First-principles data

| Formula | System | Functional | Result |
|---|---|---|---|
| hydroxylated monoclinic ZrO2(-111), with 4.5 bridging OH per nm² | reaction O-H* + Ta(NtBu)(NEt2)3 → O-Ta(NtBu)(NEt2)2* + HNEt2 (first ligand exchange), 1.33 nm² cell | r2SCAN+rVV10 | r(Ta-O), bond formed, in the product geometry 1.93 Å |
| bare α-Al2O3(0001) | reaction Ta(NMe2)5 → Ta(NMe2)4* + NMe2* (dissociative adsorption), slab area 1.37 nm² per cell | r2SCAN+rVV10 | length of the new tantalum–oxygen bond in the reaction product 1.99 Å; length of the new nitrogen–aluminum bond in the reaction product 1.83 Å |